ScVO₃ (space group #62) was studied in r²SCAN+U, where its ρ_calc equals 4.62 g cm⁻³.